Computed values

NiNbS2 (P2_1/c, #14) | r2SCAN+rVV10 | ε2 at 3 eV excluding the intraband (Drude) term: 11 | ε2 at 5 eV excluding the intraband (Drude) term: 6.1
Ag2MgLa8 (C2/m, #12) | r2SCAN | ε2 at 0.5 eV excluding the intraband (Drude) term: 93 | ε2 at 0.75 eV excluding the intraband (Drude) term: 63 | ε2 at 1 eV excluding the intraband (Drude) term: 49 | ε2 at 1.25 eV excluding the intraband (Drude) term: 41 | ε2 at 1.5 eV excluding the intraband (Drude) term: 33 | ε2 at 2 eV excluding the intraband (Drude) term: 20